Computed values

Q: What does PBEsol+D3(BJ) give for a 2D slab of 1T-tin diselenide (5 ML)?
A: The CBM depth below vacuum is 5.4 eV.
Experimentally, SnSe2 (P-3m1) has an electron affinity of 5.18 eV (n-type).

Q: What does r2SCAN+rVV10 give for the (110) surface of TiCoCuAl (space group P4mm) (4.0 Å film)?
A: The work function is 4.4 eV.